DFT results

Ga_Hf point defect close to the interface of amorphous HfO2 on amorphous InGa3Zn2O8, a-HfO2 side, 6.1 Å from interface 1, site with 7 O nearest neighbors; HSE06 (remark: one site in one model; shallow levels aren't counted; includes a wider rearrangement of the stack; a charge that is stable in HSE06 wasn't tried in r2SCAN); stable charge with the Fermi level at the VBM of amorphous InGa3Zn2O8 2 e; stable charge with the Fermi level at the CBM of amorphous InGa3Zn2O8 -1 e
La_Al point defect close to the interface of amorphous Al2O3 on amorphous InGa3Zn2O8, a-InGa3Zn2O8 side, 0.4 Å from interface 1, site with 5 O nearest neighbors; TASK (remark: one site in one model; shallow levels aren't counted; includes a wider rearrangement of the stack); stable charge with the Fermi level at the VBM of amorphous InGa3Zn2O8 2 e; stable charge with the Fermi level at the CBM of amorphous InGa3Zn2O8 0.00 e